1. amorphous SiO2 with 4.1 OH per nm², reaction O-H* + Hf(NO3)4 → O-Hf(NO3)3* + HNO3 at a full inhibitor layer of bis(dimethylamino)dimethylsilane (bound by SiMe2(NMe2)2 + H* → SiC4H12N* + C2H7N; 2.1 per nm²), less one molecule per cell,, 1.45 nm² cell: r2SCAN+rVV10 (remark: not checked against measurements; one patch of a glass that a learned potential made; the reference layer relaxed to a lower form; the slab has a lower form) transition-state energy (relative to the separated reactants) -0.60 eV, activation barrier (from the adsorbed state) 0.31 eV, shift of the transition-state energy by the inhibitor (inhibited less uninhibited surface, each at its best site) -0.11 eV, reaction energy (from the separated reactants to the adsorbed products) -0.60 eV, reaction energy (from the separated reactants to the separated products) 0.04 eV
2. clean (0001) facet of Ru, reaction [CHO2]* + HfCp(NMe2)3 → NMe2* + [CHO2]Hf(C5H5)(NMe2)2* (HfCp(NMe2)3 = (cyclopentadienyl)tris(dimethylamido)hafnium) at a full inhibitor layer of HCOOH (bound by HCOOH → CHO2* + ½ H2; 7.6 per nm²), less one molecule per cell,, 1.57 nm² supercell: r2SCAN+rVV10 (remark: not checked against measurements) transition-state energy (relative to the separated reactants) 1.29 eV, activation barrier (from the adsorbed state) 2.38 eV, reaction energy (from the separated reactants to the adsorbed products) -0.76 eV